Calculated properties

Task: estimate the r2SCAN+rVV10 result for a surface Cu atom (bonded to 9 Cu, and to Cl of the adsorbate; level with the adsorbate-free surface's top heavy atom; one of 3 alike) beside the adsorbed product of the step BCl3 → BCl2* + Cl* on clean Cu(111) (coverage 1.14 per nm²) (remark: the product may have lower forms).
Answer: Cu-Cu bond length (min) 2.45 angstrom, largest bond length d(Cu–Cu) 2.62 angstrom and r(Cu_surf–Cl_ads) 2.35 angstrom